DFT results

a-InGaZnO4 model prepared by cooling at 270 K/ps, O atom (bonded to 2 In and 2 Zn; 3.41 Å from the defect) at an O vacancy holding one H (charge +1; as H on metal; the missing O was bonded to 2 In and 2 Ga; nearest metals Ga at 1.9 Å, In at 2.2 Å, Ga at 2.6 Å, In at 2.8 Å and In at 3.5 Å) by LAK on r2SCAN geometries (remark: such values missed their lab check; a learned potential made the glass; the sign means little, as η is near 1) => quadrupole coupling C_Q of ¹⁷O -2.59 MHz